compound	symmetry	case	functional	surface energy [J/m²]
InGa3N4	Pmn21	(010) surface, another cut	r²SCAN	1.8